Calculated properties

Task: estimate the PET-OMAD-S (machine-learned potential) result for monoclinic LiZr4 [C2/m] (remark: without LO-TO splitting).
Answer: highest-frequency Γ mode without LO–TO splitting 409 cm-1

Task: estimate the SevenNet-0 (machine-learned potential) result for monoclinic ZrSc4O [C2/c].
Answer: formation enthalpy -1.00 eV atom⁻¹

Q: What does LC-ωPBE give for KGdSSe [R3m] (on the lattice of KLaSSe)?
A: The maximum atom-resolved spin moment is 6.827 μB.

Task: estimate the PBEsol result for tetragonal USeAs [P4/nmm].
Answer: density of states within about 0.2 eV of the Fermi energy 1.948 states/eV per atom, near-EF spin polarization 82.40 % and maximum atom-resolved spin moment 1.975 μB
In the lab, USeAs (P4/nmm) shows an ordered moment of 1.36 μB (for U, neutron diffraction).

Q: What does rev-vdW-DF2 give for trigonal FeC6Si2N6 [P-3m1]?
A: The volume is 15.4 A^3/atom.

Task: estimate the MACE-MPA-0 (machine-learned potential) result for rhombohedral Al4BN4P [R3m].
Answer: formation enthalpy -0.82 eV atom⁻¹

Q: What does PET-MAD-S 1.6 (machine-learned potential) give for face-centered cubic Ti?
A: The bulk modulus B0 is 86 GPa.
Experimentally, Ti (P63/mmc) has a bulk modulus of 107.7 GPa (293 K).

Q: What does PBEsol give for cubic NiIrBa2O6 [Fm-3m] (remark: doubtful; without LO-TO splitting)?
A: The highest-frequency Γ mode without LO–TO splitting is 683 cm-1.

Task: estimate the LDA result for monoclinic In2NaBr3 [C2/c] (ordering with C2 symmetry, 56% of pairs unlike).
Answer: average electron effective mass 0.39 mₑ

Q: What does r2SCAN give for AgMnS2 [P63/mmc] (remark: doubtful: it relaxed to a cell whose proportions differ from the given one's by over 8%)?
A: The formation enthalpy is -0.61 eV atom⁻¹.

Task: estimate the r²SCAN+rVV10 result for monoclinic PbNa2Br4 [C2/m].
Answer: theoretical Eg (direct) 3.366 eV

Q: What does HSE06 give for Pt2Si3 [P63/mmc]?
A: The density of states within about 0.2 eV of the Fermi energy is 0.207 states/eV per atom.

Task: estimate the mBJ result for trigonal Mg5ZnSe4Te2 [P3m1].
Answer: theoretical energy gap 2.04 eV

Task: estimate the HSE06 result for cubic Co3FeN [Pm-3m] (+2.4% strain along the [110] axis, no transverse cell relaxation).
Answer: magnetic moment 1.60 μ_B/atom

Task: estimate the r²SCANh result for trigonal Zn6Mg2S5Se3 [P3m1].
Answer: theoretical energy gap 2.75 eV

Task: estimate the rVV10 result for monoclinic C16H8F2N2S2 [P21/c].
Answer: d_avg (S site to first-shell neighbours) 1.677 Å

Task: estimate the r2SCAN result for PdGeS [Pca21] (-0.75% biaxial strain in the (010) plane).
Answer: volume 17.1 A^3/atom

Task: estimate the MS-PBEl result for monoclinic Nb2CrHfC4 [C2/m] (FM state).
Answer: magnetic moment 0.27 μ_B/atom

Task: estimate the PBEsol result for rhombohedral MgInSb [R3m] (biaxially strained by -3.6% in the (0001) plane).
Answer: volume 26.2 A^3/atom

Q: What does OFR2 give for orthorhombic SnInPtCa [Cmc21] (pressure: 2 GPa)?
A: The volume is 21.6 A^3/atom.

Q: What does TPSS give for trigonal Pt2HfS2Se4 [P-3m1] (remark: doubtful: the gap is so narrow that the bands may be crossed or inverted)?
A: The theoretical Eg (direct) is 0.768 eV.

Task: estimate the PBEsol result for monoclinic SnHgSTe [P21/m].
Answer: formation enthalpy -0.22 eV atom⁻¹

Q: What does PET-OMat-S (machine-learned potential) give for W6Os7 [R-3m]?
A: The volume is 15.7 A^3/atom.

Task: estimate the r2SCAN result for rhombohedral Bi2AlSe4 [R-3m].
Answer: density of states within about 0.2 eV of the Fermi energy 0.311 states/eV per atom